First-principles data

- PtS in P42/m, Cl on S's site: r2SCAN with HSE06 band edges (1+/0) charge transition level above the VBM 1.21 eV, (1+/0) charge transition level below the CBM 0.04 eV
- CuGa$_{0.375}$B$_{0.625}$Se$_2$ in I-42d, disordered solid solution: DFT-HSE06 theoretical band gap 2.2 eV
- SrLaCuSe$_3$ in Cmcm, (010) facet, terminated by half a plane of Sr over 2 Se, from the bulk band edges: DFT-HSE06 EA 1.9 eV
- Ti$_2$InC in P6$_3$/mmc: DFT-r2SCAN mean atomic volume 15 Å³ per atom
- GdTi$_{0.75}$Al$_{0.25}$O$_3$ in Pnma, disordered solid solution: DFT-HSE06 theoretical band gap 2.2 eV
- TiSn$_3$O$_8$ in Immm, Cl dopant on an O site (Cl$_{O}$), Wyckoff position 8m (0.24, 0, 0.19): DFT-HSE06 (remark: further charges may be stable) zero-phonon line for hole capture in charge state 0 3.18 eV, relaxation energy E$_{rel}$ (hole capture, initial charge 0) 0.93 eV, average vibrational quantum for hole capture by a center of charge 0 75 meV, lower bound on the Huang–Rhys factor S for hole capture in charge state 0 12.4, classical hole capture barrier (q = 0) 1.35 eV, peak photon energy emitted if hole capture by the 0 charge state is radiative 2.24 eV
- Mg3BN3 in P63/mmc, (10-10) surface, ending in Mg2N over Mg2B2N4: DFT-r2SCAN Mg surface-atom displacement along the outward normal, referenced to the slab center -0.14 Å, N surface-atom displacement along the outward normal, referenced to the slab center -0.12 Å
- Mg5SeS4 in I4/mmm, N on S's site, site 4e at 0 0 0.3, in the growth that favours it most: r2SCAN with HSE06 band edges defect formation energy of the +1 charge state for E$_F$ at the valence band edge 2.10 eV, defect formation energy of the 0 charge state for E$_F$ at the valence band edge 2.22 eV, defect formation energy of the -1 charge state for E$_F$ at the valence band edge 2.91 eV
- monazite neodymium phosphate, neutral O vacancy defect (Vac$_{O}$), Wyckoff 4e, x = 0.41, y = 0.21, z = 0.12, oxygen-rich growth conditions: DFT-r2SCAN ΔE$_f$ 4.9 eV
- Mn$_5$SiB$_2$ in I4/mcm, (101) facet, terminated by B over Mn: DFT-r2SCAN E$_{vac}$ − E$_F$ 4.5 eV
- ordered Cd$_{0.5}$Zn$_{0.5}$Se in Pnma, (100) facet, terminated by CdSe over Zn, from the bulk band edges: DFT-HSE06 VBM depth below vacuum 6.4 eV
- AgCuCdGeSe$_4$ in I-4, Ag vacancy defect (Vac$_{Ag}$): DD-RSH-CAM (0/1-) charge transition level above the VBM 0.05 eV, (0/1-) charge transition level below the CBM 1.07 eV
- anatase titanium dioxide, Li dopant on a Ti site (Li$_{Ti}$), growth conditions most conducive to defect formation: r2SCAN with HSE06 band edges defect formation energy of the +2 charge state for E$_F$ at the valence band edge 2.83 eV, defect formation energy of the 0 charge state for E$_F$ at the valence band edge 4.47 eV, defect formation energy of the -3 charge state for E$_F$ at the valence band edge 8.42 eV
- NiCoGeO$_4$ in Fd-3m, disordered solid solution: r2SCAN+U mean Ni–O NN distance 2.07 Å, mean Co–O NN distance 2.09 Å
- stannite Cu2CdSiTe4 in I-42m, Si vacancy: r2SCAN+rVV10 with HSE06 band edges no. of unpaired e⁻ (charge -2) 2, no. of unpaired e⁻ (charge -3) 1
- Yb$_2$MgSi$_2$ in P4/mbm, (201) facet, terminated by Si over Yb: DFT-r2SCAN average surface stress (f$_{xx}$ + f$_{yy}$)/2 (positive in tension) 0.4 N/m
- orthorhombic germanium monosulfide, As dopant on a Ge site (As$_{Ge}$): DFT-HSE06 (1+/1-) charge transition level above the VBM 1.12 eV, (1+/1-) charge transition level below the CBM 0.57 eV
- TbCo2In in Pmma, (001) face, In termination above Tb: DFT-r2SCAN E$_{vac}$ − E$_F$ 4.0 eV
- As$_2$Se$_2$S in R-3m, (0001) facet, terminated by Se over As: r2SCAN+rVV10 Se surface-atom displacement along the outward normal, referenced to the slab center 0.01 Å
- AlSiSe$_3$ in P-31m, P dopant on a Se site (P$_{Se}$): r2SCAN+rVV10 with HSE06 band edges no. of unpaired e⁻ (charge +1) 0.00, no. of unpaired e⁻ (charge 0) 1, no. of unpaired e⁻ (charge -1) 0.00
- tellurium dioxide in P-1, (10-1) facet, terminated by O over Te, from the bulk band edges: DFT-HSE06 VBM depth below vacuum 6.5 eV
- Yb$_2$Pb in P6$_3$/mmc, (10-10) facet, terminated by YbPb over 2 Yb: DFT-r2SCAN average surface stress (f$_{xx}$ + f$_{yy}$)/2 (positive in tension) 1.3 N/m
- CaAuSi in Imm2, (001) facet, terminated by half a plane of Ca over 2 Au and, on the other side, terminated by half a plane of Ca over Ca and 2 Si: DFT-r2SCAN average surface energy 1.19 J m-2, average of the principal surface stresses (mean of both faces, tension positive) 0.5 N/m
- Ca2TiSnSi2O10 in P-1, N on O's site, site 2i at 0.1 0.68 0.87: DFT-HSE06 (3+/2+) charge transition level above the VBM 0.80 eV, (3+/2+) charge transition level below the CBM 4.24 eV, (2+/1+) charge transition level above the VBM 1.76 eV, (2+/1+) charge transition level below the CBM 3.29 eV, (1+/0) charge transition level above the VBM 1.99 eV, (1+/0) charge transition level below the CBM 3.06 eV